TlKS [Pnma, no. 62] | PET-OMat-S+D3(BJ) (machine-learned potential) | average volume per atom 29.2 Å^3/atom
LaZnPb [P63mc] | MN12-SX | DOS near E_F (about ±0.2 eV) 0.496 states/eV per atom
Mg4CdHgSe6 [P1, no. 1] | HSE | unit cell dimension a 7.363 Å | cell length b 7.363 Å | lattice parameter c 7.377 Å | theoretical density 4.498 g/cc | mean nearest-neighbor separation 2.587 Å
Al3N2As [I-4m2, no. 119] | GGA-PBEsol | DOS near E_F (about ±0.2 eV) 0.103 states/eV per atom | G_H 50.27 GPa | E_VRH 134.2 GPa | stiffness matrix element C11 213.8 GPa | stiffness matrix element C12 86.91 GPa | stiffness matrix element C13 124.6 GPa
SrLuF5 [Immm, no. 71] | r²SCAN | formation enthalpy -4.22 eV per atom
LaYSbBi [R3m], +2% uniaxial strain along [11-20] | r²SCAN | average volume per atom 33.6 Å^3/atom
Ag5Al6 [Immm], on the lattice of Ir5Al6 | GGA-PBEsol | theoretical band-gap energy 0.00 eV
PbSnS2 [Amm2, no. 38] | HISS (remark: doubtful: the k-points may have missed a band edge, or a crossing of bands) | theoretical direct band gap 1.913 eV
HfSn2PtSe8 [P2/m] | r2SCAN+D3(BJ) | CBM effective mass 0.46 m₀
Co2CuAl4 [I4/mmm, no. 139] | EAM (force field) | average volume per atom 14.2 Å^3/atom
CaCoF5 [C2/m] | PBEsol+DMFT | largest screened d-shell local moment in the paramagnetic phase 3.803 μB | max. instantaneous d moment 3.826 μB
W3Mo2 [Fmmm, no. 69] | MS2 | DOS near E_F (about ±0.2 eV) 0.501 states/eV per atom